- α-cristobalite SiO2(101) with 4.9 single silanols per nm², band of the bend of OH bonded to Si (the 2nd highest in wavenumber of 3 such; one mode per cell) at the reacting site after the step O-H* + Si(nPr)(OMe)3 → O-Si(nPr)(OMe)2* + MeOH, 1.6 nm² cell: rev-vdW-DF2 (remark: not checked against measurements; the product may have lower forms) surface-normal component of the infrared intensity per cell 2.3 km/mol
- otherwise Cl-covered Si(001)-2×1, reaction Cl* + H* → HCl(g) (recombinative desorption) at the two atoms of one dimer (Si-Cl and Si-H), 2.36 nm² cell: RPBE//r2SCAN+rVV10 (remark: r2SCAN+rVV10 missed its lab check on barriers; the saddle may be that of another motion) E_a 2.36 eV, activation energy of the reverse reaction starting from the adsorbed products 0.10 eV, energetic span of the reaction path, desorption included (largest rise from any state to a later one) 2.37 eV